Simulation summary

RhPtAuIn (space group F-43m) was studied in r²SCAN, where its formation enthalpy equals -0.3 eV/atom.
Sr3SiO (space group Imma) was studied in r2SCAN+rVV10, where its formation enthalpy equals -1.5 eV/atom.
Within r2SCAN+U+rVV10, K6FeCl8 (space group Immm) is found to have a formation enthalpy of -2.0 eV/atom.
HfNi2Si3 (space group I4/mmm) was studied in r²SCAN, where its formation enthalpy equals -0.7 eV/atom.
CuIr2O6 (space group P42/mnm) was studied in r2SCAN+U, where its formation enthalpy equals -0.9 eV/atom.
Nb2V3Mo (space group R-3m) was studied in r²SCAN, where its formation enthalpy equals -0.1 eV/atom.
NH4TlBr3 (space group P1) was studied in r2SCAN+rVV10, where its formation enthalpy equals -0.6 eV/atom.
Within r²SCAN, Zr3Pd4Si4 (space group Immm) is found to have a formation enthalpy of -0.9 eV/atom.
Within r2SCAN+U+rVV10, CsWOBr4 (space group C2) is found to have a formation enthalpy of -1.3 eV/atom.
Within r²SCAN, Fe2Al (space group C2/m) is found to have a formation enthalpy of -0.2 eV/atom.
Ba2Au4In3Sn (space group P-4m2) was studied in r²SCAN, where its formation enthalpy equals -0.6 eV/atom.
Within r2SCAN+rVV10, AsTe2 (space group Pnma) is found to have a formation enthalpy of 0.1 eV/atom.
La6FeRh2 (space group P2_1/c) was studied in r²SCAN, where its formation enthalpy equals -0.3 eV/atom.
Tl2HgCdF6 (space group C2/m) was studied in r²SCAN, where its formation enthalpy equals -2.0 eV/atom.
Sc4Ta2C3S3 (space group C2/c) was studied in r²SCAN, where its formation enthalpy equals -1.4 eV/atom.
FeIrS4 (space group P2_1/c) was studied in r²SCAN, where its formation enthalpy equals -0.4 eV/atom.
Sr4CuSn8 (space group Pmm2) was studied in r²SCAN, where its formation enthalpy equals -0.4 eV/atom.
KCaAlTe3 (space group Cmcm) was studied in r2SCAN+rVV10, where its formation enthalpy equals -1.2 eV/atom.
ordered Ba0.8Sr0.2Te (space group I4/mmm) was studied in r2SCAN+rVV10, where its formation enthalpy equals -2.1 eV/atom.
Sr3Au4Al2 (space group C2/m) was studied in r²SCAN, where its formation enthalpy equals -0.7 eV/atom.
Cs2BeBr4 (space group P2_1/m) was studied in r2SCAN+rVV10, where its formation enthalpy equals -1.7 eV/atom.
YNiAl11 (space group C2/m) was studied in r²SCAN, where its formation enthalpy equals -0.2 eV/atom.
In2Se (space group P-3m1) was studied in r2SCAN+rVV10, where its formation enthalpy equals -0.4 eV/atom.
Ru5Ir3 (space group Pmm2) was studied in r²SCAN, where its formation enthalpy equals 0.0 eV/atom.